Calculated properties

| Formula | Symmetry | System | Functional | Remark | Result |
|---|---|---|---|---|---|
| (10-11)-oriented Pt6Zn8Al surface | R-3 | d_slab = 11.7 Å | DFT (PBEsol) | - | near-Fermi-level density of states (DOS, window half-width ≈ 0.2 eV) 0.366 states/eV per atom |
| (010)-oriented AgAl3 surface | Pmmn | d_slab = 6.0 Å | DFT (PBEsol) | doubtful | near-Fermi-level density of states (DOS, window half-width ≈ 0.2 eV) 0.488 states/eV per atom |
| Y3IrNi2Al3 | P-62m | (10-10) surface, 18.1 Å film | BLYP | - | near-Fermi-level density of states (DOS, window half-width ≈ 0.2 eV) 0.843 states/eV per atom |
| (111)-oriented Zr6In2N surface | Fm-3m | d_slab = 20.6 Å | optPBE-vdW | - | near-Fermi-level density of states (DOS, window half-width ≈ 0.2 eV) 1.275 states/eV per atom |
| TiCr2 | - | (10-10)-cut slab, ca. 8 Å thick, outermost chromium exchanged for iron | DFT-LDA | - | near-Fermi-level density of states (DOS, window half-width ≈ 0.2 eV) 1.221 states/eV per atom; largest single-site spin moment (m_max) 0.000 μB |
| (101)-oriented Ba3Ca4 surface | I4/mmm | d_slab = 9.2 Å | DFT (r2SCAN) | - | near-Fermi-level density of states (DOS, window half-width ≈ 0.2 eV) 1.348 states/eV per atom |
| TiAgIn | C2/m | - | DFT (PBEsol) | - | near-Fermi-level density of states (DOS, window half-width ≈ 0.2 eV) 0.766 states/eV per atom; spin polarisation near the Fermi level -13.20 %; VRH shear modulus G 41.62 GPa; aggregate Young's modulus Y (VRH) 110.5 GPa; largest single-site spin moment (m_max) 0.291 μB; Poisson's ratio (Hill) 0.327 |
| (100)-oriented GdScGe surface | I4/mmm | d_slab = 4.2 Å | DFT (PBEsol) | doubtful | near-Fermi-level density of states (DOS, window half-width ≈ 0.2 eV) 2.093 states/eV per atom; spin polarisation near the Fermi level -31.73 % |
| (10-11)-oriented Ta7V6 surface | R-3m | d_slab = 12.9 Å | DFT (r2SCAN) | - | near-Fermi-level density of states (DOS, window half-width ≈ 0.2 eV) 1.061 states/eV per atom |
| Mn4CoAl5 | P4/mmm | (110) surface, 5.8 Å film | hybrid DFT (HSE06) | - | near-Fermi-level density of states (DOS, window half-width ≈ 0.2 eV) 0.269 states/eV per atom; spin polarisation near the Fermi level -12.83 %; largest single-site spin moment (m_max) 4.142 μB |
| Co3Pt4Cu | P4/mmm | (110) surface, 9.5 Å film | DFT (PBEsol) | - | near-Fermi-level density of states (DOS, window half-width ≈ 0.2 eV) 1.141 states/eV per atom; spin polarisation near the Fermi level -67.00 %; largest single-site spin moment (m_max) 2.057 μB |
| NiAlNO | P4/nmm | - | DFT (r2SCAN) | - | near-Fermi-level density of states (DOS, window half-width ≈ 0.2 eV) 0.366 states/eV per atom |
| (110)-oriented B2 RhGa surface | - | d_slab = 10.6 Å | GAM | - | near-Fermi-level density of states (DOS, window half-width ≈ 0.2 eV) 0.370 states/eV per atom |
| (100)-oriented Zr2PdH2 surface | I4/mmm | d_slab = 9.5 Å | hybrid DFT (HSE06) | - | near-Fermi-level density of states (DOS, window half-width ≈ 0.2 eV) 0.601 states/eV per atom |
| (101)-oriented YGa6 surface | P4/nbm | d_slab = 4.6 Å | HISS | doubtful | near-Fermi-level density of states (DOS, window half-width ≈ 0.2 eV) 0.483 states/eV per atom |
| (10-10)-oriented AuCuSn2 surface | P-3m1 | d_slab = 11.0 Å | r²SCAN+SOC | - | near-Fermi-level density of states (DOS, window half-width ≈ 0.2 eV) 0.433 states/eV per atom |